DFT results

crystal & symmetry & system & theory & remark & result \\
\hline
A15 AuNb$_{3}$ & - & $\mathrm{Ni_{Au}}$, 1 out of 8 & DFT (PBEsol) & - & density of states within about 0.4 eV of the Fermi level 1.150 states/eV per atom \\
Cu$_{5}$PtCo & Cm, No. 8 & (010)-oriented surface, 3.9 Å thick film & DFT (PBEsol) & - & magnetic moment 0.30 μB per atom \\
Pt2Ni & P-3m1 & - & DFT (PBE) & - & density of states within about 0.2 eV of the Fermi level 1.452 states/eV per atom; mean Fermi velocity 3.488 10⁵ m/s; spin polarisation near the Fermi level -46.23 %; largest spin moment on one atom 0.845 μB \\
SrLi$_{2}$ & Fd$\bar{3}$m, No. 227 & $\mathrm{La_{Sr}}$, 1 out of 16 & DFT (PBEsol) & - & substitution energy 0.57 eV \\
Al$_{2}$Zr$_{5}$C$_{3}$ & R$\bar{3}$m, No. 166 & $\mathrm{B_{C}}$ (site 1 of 2), 1 out of 9 & DFT (LDA) & - & density of states within about 0.4 eV of the Fermi level 0.396 states/eV per atom \\
MnP-type nickel germanide & - & - & DFT (LDA) & - & density of states within about 0.2 eV of the Fermi level 0.292 states/eV per atom \\
vacancy-ordered double perovskite rubidium hexachloropalladate & Fm$\bar{3}$m, No. 225 & - & DFT (PBEsol) & - & electron effective mass 0.68 electron masses \\
alpha-strontium disilicide & - & (001)-oriented surface, 8.1 Å thick film & revTPSS & - & work function 3.56 eV \\
GaAlAs2 & C2 & (100) surface, 20.3 Å film & PET-OMat-S (machine-learned potential) & - & surface energy 0.64 J/m² \\
beta-zinc pyrovanadate & - & (110)-oriented surface, 15.1 Å thick film & DFT (r2SCAN) & - & electron affinity 5.20 eV \\
AlIn$_{2}$NP$_{2}$ & P3m1, No. 156 & $\mathrm{N_{P}}^{×}$ (next to 1 Al and 3 In), 24-atom supercell, referenced to the pure elements & r²SCAN+D3(BJ) & doubtful: it includes the strain energy of another functional's geometry & formation energy -0.10 eV \\
Li$_{3}$Na$_{3}$Cl$_{4}$Br$_{2}$ & C2/m, No. 12 & - & GW (G0W0 from PBE) & - & computed band gap 7.56 eV \\
CsCl-type AgLi & Pm$\bar{3}$m, No. 221 & (110)-oriented surface, 6.7 Å thick film & revPBE & - & work function 3.28 eV \\
CuPt-ordered In2PAs & R3m & - & PBE0@PBE & - & computed smallest direct gap 1.343 eV \\
MnAu & Pm$\bar{3}$m, No. 221 & $\mathrm{v_{Au}}^{×}$, 32-atom host supercell & DFT (r2SCAN) & - & density of states within about 0.4 eV of the Fermi level 0.442 states/eV per atom; net spin moment of the cell 0.000 μB; largest spin moment on one atom 4.152 μB \\
MgCd3O4 & Amm2 & (010) surface, 8.7 Å film & DFT (PBE) & - & electron affinity 5.32 eV \\